monoclinic HfZrSe₃Te in Pm
functional: PBE+D3(BJ)
cell parameter a: 6.261 Å
lattice parameter b: 3.748 Å
unit-cell parameter c: 6.527 Å
ρ_calc: 6.876 g cm⁻³
mean nearest-neighbour distance: 2.700 Å
lattice parameter β (conventional cell): 90.07 degrees

ZrGe3Si2N8 in R-3m
functional: PBEsol
cell parameter a: 5.857 Å
unit-cell parameter c: 14.23 Å

tetragonal ordered Ba₀.₅Sr₀.₅Bi₃ in P4/mmm
functional: PBEsol
cell parameter a: 5.022 Å
unit-cell parameter c: 10.09 Å

rock salt ZrC in Fm3̄m
functional: PBEsol
cell parameter a: 4.669 Å
ρ_calc: 6.737 g cm⁻³
mean nearest-neighbour distance: 2.334 Å
avg. distance from C to its 6 NNs: 2.334 Å
observed: a = 4.68 Å (fcc, pyrolytic deposit), density 6.66 g/cm³ (face-centred cubic, ceramic)

Pb2FeNbO6 in Pmm2
functional: PBEsol
remark: not the ground state
cell parameter a: 3.929 Å
lattice parameter b: 8.068 Å
unit-cell parameter c: 4.052 Å

rhombohedral aluminum vanadium arsenide (Al₃V₂As₃) in R32, Mg_Al, x_Mg = 16.7%
functional: PBEsol
cell parameter a: 6.872 Å
unit-cell parameter c: 9.022 Å
doped-site bond distance d_avg, averaged over the 14 nearest neighbours: 2.930 Å
relative change in volume per atom: 1.645 %

monoclinic Ga₅AlPAs₅ in Pm, Fe_Ga (site 1 of 5), 1 out of 10
functional: PBE
cell parameter a: 6.947 Å
lattice parameter b: 4.009 Å
unit-cell parameter c: 9.902 Å
doped-site bond distance d_avg, averaged over the 4 nearest neighbours: 2.382 Å
relative change in volume per atom: -1.003 %

trigonal hafnium zirconium carbide (Hf₂ZrC₃) in P3̄m1
functional: r2SCAN
cell parameter a: 3.298 Å
unit-cell parameter c: 8.078 Å